DFT results

GGA-PBEsol run on rhombohedral Zr2BiSb (space group R3m), uniaxially strained by -0.75% along [0001] finished: density of states within about 0.2 eV of the Fermi level = 0.294 states/eV per atom, mean Fermi velocity = 3.040 10⁵ m/s, energy relative to the unstrained cell = 0.269 meV/atom, uniaxial stress, positive in tension = -0.469 GPa
SCAN run on cubic Au3AsSe4 (space group P-43m) finished: density of states within about 0.2 eV of the Fermi level = 0.480 states/eV per atom
WC run on YNiP (space group P63/mmc) finished: density of states within about 0.2 eV of the Fermi level = 0.514 states/eV per atom
r²SCAN run on cubic Cr3Si (space group Pm-3n), ε_biax = -2.4% in the (001) plane finished: density of states within about 0.2 eV of the Fermi level = 0.619 states/eV per atom, energy relative to the unstrained cell = 25.73 meV/atom, mean in-plane stress, positive in tension = -15.99 GPa